| Crystal | Symmetry | Theory | Result |
|---|---|---|---|
| Cs4AgBr3 | Cmmm | r2SCAN+rVV10 | average volume of cesium atoms by Bader partitioning 42.1 Å3; average volume of silver atoms by Bader partitioning 54.6 Å3; average volume of bromine atoms by Bader partitioning 49.3 Å3 |
| Sc3ZrMn8 | P1 | r²SCAN | average volume of scandium atoms by Bader partitioning 12.0 Å3; average volume of zirconium atoms by Bader partitioning 16.9 Å3; average volume of manganese atoms by Bader partitioning 18.4 Å3 |
| Ba3ZnIn3 | C2/m | r²SCAN | average volume of barium atoms by Bader partitioning 33.1 Å3; average volume of zinc atoms by Bader partitioning 25.9 Å3; average volume of indium atoms by Bader partitioning 42.5 Å3 |
| CaSc3In4 | R-3m | r²SCAN | average volume of calcium atoms by Bader partitioning 13.9 Å3; average volume of scandium atoms by Bader partitioning 14.0 Å3; average volume of indium atoms by Bader partitioning 33.3 Å3 |
| SrIn6 | P4/nbm | r²SCAN | average volume of strontium atoms by Bader partitioning 21.8 Å3; average volume of indium atoms by Bader partitioning 29.4 Å3 |
| Ca2SnO4 (calcium orthostannate) | Cmce | r²SCAN | average volume of calcium atoms by Bader partitioning 12.4 Å3; average volume of tin atoms by Bader partitioning 9.5 Å3; average volume of oxygen atoms by Bader partitioning 15.1 Å3 |
| RuHBrCl6 | C2 | r2SCAN+rVV10 | average volume of ruthenium atoms by Bader partitioning 12.5 Å3; average volume of hydrogen atoms by Bader partitioning 2.5 Å3; average volume of bromine atoms by Bader partitioning 33.4 Å3; average volume of chlorine atoms by Bader partitioning 27.3 Å3 |
| La2Zn2Si3 | Cmcm | r²SCAN | average volume of lanthanum atoms by Bader partitioning 22.1 Å3; average volume of zinc atoms by Bader partitioning 16.5 Å3; average volume of silicon atoms by Bader partitioning 22.3 Å3 |
| Na3P3O9·6H2O | P-1 | r2SCAN+rVV10 | average volume of sodium atoms by Bader partitioning 8.2 Å3; average volume of hydrogen atoms by Bader partitioning 2.0 Å3; average volume of phosphorus atoms by Bader partitioning 3.0 Å3; average volume of oxygen atoms by Bader partitioning 17.9 Å3 |
| Rh2In3 | Immm | r²SCAN | average volume of rhodium atoms by Bader partitioning 19.8 Å3; average volume of indium atoms by Bader partitioning 18.0 Å3 |
| MnSnTe2 | R-3m | r2SCAN+rVV10 | average volume of manganese atoms by Bader partitioning 14.7 Å3; average volume of tin atoms by Bader partitioning 25.0 Å3; average volume of tellurium atoms by Bader partitioning 36.3 Å3 |
| Cs3AgPo | P6_3/m | r2SCAN+rVV10 | average volume of cesium atoms by Bader partitioning 45.1 Å3; average volume of silver atoms by Bader partitioning 40.6 Å3; average volume of polonium atoms by Bader partitioning 69.1 Å3 |